Simulation summary

We ran HSE06 on Al-site B neighboring a H interstitial defect in wurtzite AlN and found that its binding energy of the complex for $\mathrm{B_{Al}}^{0}$ + $\mathrm{H_{i}}^{1+}$ -> ($\mathrm{B_{Al}}$-$\mathrm{H_{i}}$)$^{1+}$ (positive if bound) is 1.52 eV and its binding energy of the complex for $\mathrm{B_{Al}}^{0}$ + $\mathrm{H_{i}}^{1-}$ -> ($\mathrm{B_{Al}}$-$\mathrm{H_{i}}$)$^{1-}$ (positive if bound) is 0.12 eV.

We ran HSE06 on Ga-site Sn neighboring In-site Sn in InGaZnO$_{4}$ (space group P2/m) (ordered alloy) and found that its binding energy of the complex for $\mathrm{Sn_{Ga}}^{1+}$ + $\mathrm{Sn_{In}}^{1+}$ -> ($\mathrm{Sn_{Ga}}$-$\mathrm{Sn_{In}}$)$^{2+}$ (positive if bound) is -0.34 eV.

When Hf-site Sr neighboring Hf-site Sr in monoclinic HfO$_{2}$ (space group P2$_{1}$/c) is calculated with HSE06 (remark: the host may rearrange around Sr_Hf–Sr_Hf(+1); a lower state of Sr_Hf–Sr_Hf(+1) may be missing; the host may rearrange around Sr_Hf(+1); the host may rearrange around Sr_Hf(0)), the binding energy of the complex for $\mathrm{Sr_{Hf}}^{0}$ + $\mathrm{Sr_{Hf}}^{1+}$ -> ($\mathrm{Sr_{Hf}}$-$\mathrm{Sr_{Hf}}$)$^{1+}$ (positive if bound) is 1.45 eV.

When F on O's site next to Y on Sn's site in α-SnO (space group P4/nmm) is calculated with HSE06 (remark: F_O–Y_Sn(0) has rearranged away from the named sites), the binding energy of the complex for $\mathrm{F_{O}}^{1+}$ + $\mathrm{Y_{Sn}}^{1+}$ + 2 e⁻ -> ($\mathrm{F_{O}}$-$\mathrm{Y_{Sn}}$)$^{0}$ (positive if bound) is 0.77 eV.

We ran HSE06 on O-site F neighboring In-site Ge in c-In$_{2}$O$_{3}$ and found that its binding energy of the complex for Fermi level at the host's own trapped hole's level (positive if bound) is -0.23 eV, its binding energy of the complex for Fermi energy at mid-gap (positive if bound) is -0.23 eV, its binding energy of the complex for Fermi energy at the conduction band edge (positive if bound) is -0.23 eV and its binding energy of the complex for neutral defects (positive if bound) is -0.23 eV.

We ran HSE06 on As on Si's site next to F on O's site in α-quartz SiO2 (space group P3221) and found that its binding energy of the complex for $\mathrm{As_{Si}}^{1+}$ + $\mathrm{F_{O}}^{1+}$ -> ($\mathrm{As_{Si}}$-$\mathrm{F_{O}}$)$^{2+}$ (positive if bound) is -1.06 eV, its binding energy of the complex for $\mathrm{As_{Si}}^{1-}$ + $\mathrm{F_{O}}^{1+}$ -> ($\mathrm{As_{Si}}$-$\mathrm{F_{O}}$)$^{0}$ (positive if bound) is 4.15 eV and its binding energy of the complex for $\mathrm{As_{Si}}^{1-}$ + $\mathrm{F_{O}}^{1-}$ -> ($\mathrm{As_{Si}}$-$\mathrm{F_{O}}$)$^{2-}$ (positive if bound) is 0.58 eV.

When Sn-site Zn neighboring a missing O atom in rutile SnO$_{2}$ (space group P4$_{2}$/mnm) is calculated with HSE06, the binding energy of the complex for $\mathrm{Zn_{Sn}}^{1-}$ + $\mathrm{v_{O}}^{2+}$ -> ($\mathrm{Zn_{Sn}}$-$\mathrm{v_{O}}$)$^{1+}$ (positive if bound) is 2.05 eV and the binding energy of the complex for $\mathrm{Zn_{Sn}}^{2-}$ + $\mathrm{v_{O}}^{2+}$ -> ($\mathrm{Zn_{Sn}}$-$\mathrm{v_{O}}$)$^{0}$ (positive if bound) is 2.60 eV.

We ran HSE06 on In-site Sn neighboring In-site Sn in CuAu-type InGaAs$_{2}$ (ordered alloy) (remark: Sn_In–Sn_In(+2) can rearrange into a lower defect) and found that its binding energy of the complex for $\mathrm{Sn_{In}}^{1+}$ + $\mathrm{Sn_{In}}^{1+}$ -> ($\mathrm{Sn_{In}}$-$\mathrm{Sn_{In}}$)$^{2+}$ (positive if bound) is -0.26 eV.